Q: What does optB88-vdW//rev-vdW-DF2 give for TiP-type HfP [P63/mmc] (remark: not checked against measurements)?
A: The formation enthalpy (from solid Hf and black phosphorus) is -1.33 eV/atom.

Task: estimate the r2SCAN meta-GGA result for hexagonal SiC (4H, P6₃mc) containing 3.8×10²⁰ Te atoms/cm³ in place of 0.781% of the Si atoms (periodic array of neutral dopants, site beside 4 C (hexagonal), at the undoped r2SCAN lattice, site symmetry 3m) (remark: not checked against measurements; another form is close in energy, and other methods may prefer it).
Answer: lattice strain parallel to c on releasing the cell constraint 0.031 %, in-plane lattice strain (⊥ c) on relaxing the cell 0.196 %, ratio of linear lattice strain to dopant concentration, ε/N 3.73 Å^3 and calculated bandgap shift caused solely by the dopants' lattice strain 0.009 eV

Task: estimate the r2SCAN+rVV10//rev-vdW-DF2 result for Ti(C6H6)(NH3) adsorbed on N/Ti-terminated TiN(100) (remark: the same calculation in rev-vdW-DF2 missed its lab check).
Answer: E_f (vs. Ti(s), CH4(g), NH3(g), H2(g)) 5.85 eV

Q: What does ωB97X-D3(BJ) give for gaseous Mo(NtBu)H (name: (tert-butylimido)hydridomolybdenum)?
A: The ZPVE is 3.592 eV.

Task: estimate the r2SCAN + Landauer transport result for titanium at the symmetric [1-10] tilt boundary Σ3 (112) of fcc aluminum (taking the place of aluminum atoms, 2.56 solute atoms per square nanometre) (remark: this method missed its lab check on pure metals' clean boundaries; the solute changed the boundary's structure; may not be converged).
Answer: additional specific resistance due to the solute 0.291 fΩ m², RA product 0.630 fΩ m², mean electron reflection probability 47.1 % and Landauer–Büttiker conductance per unit area 0.7480 ×10¹⁵ S/m²

Task: estimate the r2SCAN+rVV10 result for a rearranged form of bare β-Si3N4(0001), after replacing 2 N by 3 O at 1.3 places per nm² (lateral cell area of 1.50 nm²) (remark: a rebuilt layer, which a real surface needn't reach).
Answer: change in vacuum level on surface modification, aligned to the potential in the slab interior 0.08 eV

Task: estimate the r2SCAN with half a core hole result for an O atom (neighbours Zn at 1.91 Å (which has 3 O), Ga at 1.93 Å (4 O), Zn at 1.99 Å (4 O), Zn at 2.17 Å (4 O); 2.67 Å from the defect) at an O vacancy (charge 0; the missing O was bonded to 1 Ga and 3 Zn; nearest metals Zn at 1.5 Å, Ga at 1.5 Å, Zn at 2.0 Å, Zn at 2.3 Å and Zn at 3.4 Å) in amorphous In-Ga-Zn oxide (In:Ga:Zn = 1:3:6) (remark: such values missed their lab check; a learned potential made the glass).
Answer: chemical shift of the O K absorption edge onset vs. the same atom with the defect absent -0.34 eV and centre-of-gravity shift of the O K-edge absorption spectrum with respect to the same atom in the defect-free cell -0.24 eV

Task: estimate the rev-vdW-DF2 result for SiN adsorbed on Al/Sc-terminated Al3Sc(111) (remark: this method missed its lab check).
Answer: ΔE_form with NH3, SiH4 and H2 gases as the energy reference -0.57 eV

Q: What does r2SCAN with HSE06 band edges give for an interstitial Fe atom (Fe_i) in ZrO2 (zirconium oxide) [P4_2/nmc] (chemical potentials referenced to the elemental phases) (remark: a lower state may be missing; not checked against measurements)?
A: The formation energy with the Fermi level at midgap is 2.04 eV and the favored charge state for the Fermi level at the gap center is 2 e.

Task: estimate the r2SCAN meta-GGA result for a B–As defect pair (B_Si–As_Si) in alpha-quartz silicon dioxide (charge 0, C1 symmetry, local vibrational mode: the highest of 3, in a phonon gap) (remark: its lab check passed, but had no case like this; the structure may be metastable in r2SCAN).
Answer: harmonic vibrational frequency 954 cm-1, mode wavenumber in the harmonic approximation (defect B as B-10 rather than B-11) 967 cm-1 and ω_harm (¹⁶O→¹⁸O, one O at 1.73 Å from defect B) 951 cm-1

Task: estimate the r2SCAN with spin–orbit coupling + Boltzmann transport with a constant relaxation time result for HfCoP [Pnma] (r2SCAN structure, axes b < a < c) (remark: the same calculation in r2SCAN missed its lab check on Hall coefficients for a constant mean free path; its Fermi surface is small, so slight doping could change this greatly).
Answer: ordinary R_H (B ∥ a, B → 0, 295 K) -223 ×10⁻¹⁰ m³/C, ordinary Hall coefficient R_0 at 295 K in a weak field parallel to b (negative for electron-like carriers) 18.1 ×10⁻¹⁰ m³/C, low-field ordinary Hall coefficient R_H at 295 K for B ∥ c 141 ×10⁻¹⁰ m³/C and low-field ordinary Hall constant at 295 K, averaged over field directions (positive if hole-like) -21.3 ×10⁻¹⁰ m³/C

Q: What does DFT (PBEsol) give for rutile TiO2 with 2 Sc for Ti and 2 Ta for Ti in 8 formula units (lowest arrangement found, stress-free, space group Ima2, the ideal rutile cell's axes a ≤ b, single domain at 0 K and fixed strain) (remark: the same calculation in r2SCAN+rVV10 missed its lab check; a very soft mode makes the permittivity uncertain along one axis; functionals disagree on whether it's polar; the cell is polar, so this may be a frozen ferroelectric's response; undoped rutile TiO2 comes out much too soft)?
A: The min. principal dielectric constant (static) is 33.2, the middle eigenvalue of ε_static is 71.1 and the highest principal value of the static permittivity tensor is 740.

Task: estimate the PBEsol on rescaled r2SCAN geometries result for cleavage fracture on (100) planes in MoSi2 (moly disilicide) [I4/mmm] (C11b structure, stepped cleavage, 3.20 × 15.63 Å cell) (remark: not checked against measurements).
Answer: relaxed work of separation W_sep for the lowest-energy structure found with r2SCAN (both surfaces combined) 5.67 J/m2

Q: What does HSE06-D3(BJ)//r2SCAN+rVV10 give for the etch step Cl2(g) → Cl (near the surface, with no covalent bond to it) + Cl (on its neighbour Ge), with the surface's Ge-Ge parted (the first reaction of Cl2 near the Ge-Ge back bond of (*Ge)3GeCl) on Ge(111) capped by a monolayer of Cl, one on each topmost Ge (lateral cell area of 1.25 nm²) (remark: not checked against measurements; its electronic state is in doubt)?
A: The reaction energy relative to the separated reactants is 1.59 eV.

Q: What does rev-vdW-DF2 give for atomic H adsorbed on bare NiAl(110) (coverage 1.08 per nm²)?
A: The length of the shortest adsorbate-to-surface H-Ni bond is 1.70 Å.

Task: estimate the ωB97M-V//ωB97X-D3(BJ) result for gaseous MgCl(OEt) (name: chloro(ethoxo)magnesium).
Answer: contribution of oxygen 2p atomic orbitals to the molecular orbital that loses an electron on vertical ionization 71 %, contribution of hydrogen 1s atomic orbitals to the molecular orbital that loses an electron on vertical ionization 18 %, contribution of carbon 2p atomic orbitals to the molecular orbital that loses an electron on vertical ionization 7 % and r.m.s. radius of the orbital that loses an electron on vertical ionisation 1.4 Å

Q: What does rev-vdW-DF2 give for phosphorus substituting for a single nickel atom 0.7 Å beneath the nickel-terminated (100) surface of delta-Ni2Si (cell edges b₀ < a₀ < c₀) (remark: this method missed its lab check on pure metals)?
A: The ΔE_seg (this site minus the equivalent site at 3.8 Å depth) is -0.58 eV.

Task: estimate the ωB97M-V//ωB97X-D3(BJ) result for the gas-phase dissociative electron attachment e⁻ + Hdmpd → dmpd + H⁻ (parent molecule: 2,4-dimethyl-1,3-pentadiene, dmpd: 2,4-dimethylpentadienyl radical) (remark: not checked against measurements).
Answer: thermodynamic threshold energy at 0 K 2.80 eV

Task: estimate the DFT-LDA result for a (111) superlattice of perovskite SrTiO3 and SrZrO3 (1 and 1 cation planes in turn, stress-free, space group P21/c) (remark: not checked against measurements).
Answer: calculated band gap E_g 2.76 eV

Q: What does PW6B95-D3(BJ)//ωB97X-D3(BJ) give for the formation of CuH(NH2)Cl from CuCl and NH3 by gas-phase oxidative addition (remark: the same calculation in ωB97M-V missed its lab check on transition metals' reaction enthalpies; a species has a lower, rearranged form; a species is a high-lying triplet, not what would really form)?
A: The 298 K reaction enthalpy is 199.3 kJ mol⁻¹.

Task: estimate the PBE0-D3(BJ)/SMD//B3LYP-D4 with no outer waters and a literature proton hydration energy result for the aqueous equilibrium [RuF5(H2O)]²⁻ ⇌ [RuF5(OH)]³⁻ + H⁺ (remark: the same calculation in ωB97M-V/SMD missed its lab check; the method's mean absolute error on like measurements is 4.1 log units).
Answer: pKa value at 25 °C 16.0

Task: estimate the HSE06//r2SCAN+rVV10 result for a single P adatom on monolayer MoS2 (remark: the same calculation in r2SCAN+rVV10 missed its lab check on barriers).
Answer: lowest hopping diffusion barrier 0.583 eV

Q: What does r2SCAN on r2SCAN+rVV10 geometries give for a Cl atom (in Cl4Ta; bonded to Ta, and to Ru of the surface) of reacted TaCl5 (split into Cl4Ta (on Al and Ru) and Cl (on Al and Ru)) on bare RuAl(110) (coverage 1.00 per nm²) (remark: other products may be lower)?
A: The ground-state QTAIM charge of Cl is -0.52 e, the net Bader charge of the core-ionized chlorine atom, core-hole charge included is -0.02 e and the Bader electrons gained by the adsorbate upon core-hole creation (overestimates the charge transfer) is 0.69.

Q: What does r2SCAN-D4/SMD//B3LYP-D4 give for the conversion of HCl and SiF(OSiH3)3 to SiFCl(OSiH3)2 and SiH3(OH) in an aqueous medium (1 M undissociated species in pure water, implicit solvent only) (remark: checked against only a few measurements)?
A: The reaction Gibbs energy Δ_rG at 25 °C is 21.6 kJ mol⁻¹.

Task: estimate the ωB97M-V//r2SCAN+rVV10 result for the reaction SiCl4(g) → SiCl3* + Cl* (dissociative adsorption; SiCl3 goes to the Si atom and Cl to the C atom) at an atom of a step's edge and a top atom bonded to it (bare C and bare Si) on H-covered 4H-SiC(0001) with bilayer steps, apart from the reacting sites (2.62 nm² slab cell) (remark: not checked against measurements).
Answer: ΔE_ads before reaction (negative if bound) -0.65 eV and reaction energy from separated reactants to product -1.01 eV

Task: estimate the r2SCAN on r2SCAN+rVV10 geometries result for a freestanding (110)-oriented Hf0.5Zr0.5O2 thin film 8 cation layers thick, cut from the ferroelectric orthorhombic Pca2_1 phase ([001] polar axis, Hf and Zr on alternating atomic planes, H2O adsorbed on both surfaces at 5 per 37 Å² each) (remark: not checked against measurements).
Answer: ΔE vs. bulk m-phase (P21/c) and free H2O at 0 K -205.3 meV per cation and E(parent bulk) − E(monoclinic P21/c bulk) 55.3 meV per cation

Task: estimate the ωB97M-V/SMD//B3LYP-D4 with no outer waters and a literature proton hydration energy result for the acid dissociation [VO(O2)2(H2O)]⁻ ⇌ [VO(O2)2(OH)]²⁻ + H⁺ in aqueous solution (ligand, in any protonation state: peroxide) (remark: this method missed its lab check; the method's mean absolute error on like measurements is 4.1 log units).
Answer: pKa value at 25 °C 7.8 and ΔG° of reaction at 25 °C 44.5 kJ mol⁻¹

Task: estimate the r2SCAN on r2SCAN+rVV10 geometries result for an N atom (bonded to 2 C and Si; accepting an H bond from O) of intact adsorbed SiMe2(NMe2)2 on a-Al2O3 functionalized with OH at 7.2 groups/nm² (surface coverage 0.90 nm⁻²) (remark: one small patch, and a learned potential made the glass; the surface is metastable, as it has a lower form).
Answer: ground-state QTAIM charge of N -1.49 e, net Bader charge of the core-ionized nitrogen atom, core-hole charge included -1.32 e and Bader electrons gained by the adsorbate upon core-hole creation (overestimates the charge transfer) 0.11

Q: What does ωB97M-V without VV10//ωB97X-D3(BJ) give for gaseous MoO2 (name: molybdenum dioxide)?
A: The μ is 4.80 D.

Task: estimate the optB88-vdW//rev-vdW-DF2 result for cyclo[CCCHCHCH]* → CHCHCHCC* on Mo(111) (remark: not checked against measurements).
Answer: reaction energy E_rxn, non-interacting separate adsorbates -0.26 eV

Task: estimate the r2SCAN with half a core hole result for an O atom (of a hydroxyl; neighbours Zn at 2.05 Å (which has 4 O), Zn at 2.06 Å (4 O), Zn at 2.08 Å (5 O); H at 0.985 Å; 0.98 Å from the defect) at interstitial H (charge +1; as a hydroxyl; nearest metals Zn at 2.5 Å, Zn at 2.5 Å, Zn at 2.6 Å, Zn at 2.6 Å and Zn at 2.6 Å) in amorphous In-Zn-O with In:Zn = 1:3 (remark: such values missed their lab check; a learned potential made the glass; includes a lasting rearrangement of the glass).
Answer: chemical shift of the O K absorption edge onset vs. the same atom with the defect absent 1.66 eV and centre-of-gravity shift of the O K-edge absorption spectrum with respect to the same atom in the defect-free cell 1.39 eV

Q: What does transition-state theory on r2SCAN+rVV10 (no better than guessing on published processes) give for the initial uptake of HfCl4 after the inhibitor pivalic acid (100 Pa; a layer with a one-molecule gap in each cell wherever it stays) on pristine Cu(111) compared with an amorphous Si3N4 surface carrying 4.3 NH2 and 4.3 NH groups per nm² (10 Pa precursor partial pressure) (remark: this method missed its lab check on sticking probabilities; first steps on ideal surfaces, not a film's selectivity; one patch of a glass that a learned potential made; the limits are for a further step that takes 1 s or no time; the slab has a lower form; this approach missed its lab check on selectivity; uptake on Cu(111) is rough; uptake on Si3N4 is rough)?
A: The lower limit of log10 of the uptake-rate ratio Cu(111)/Si3N4 at 150 °C is 0.0 and the upper end of the range of log10(rate on Cu(111) / rate on Si3N4) for uptake at 150 °C is 11.4.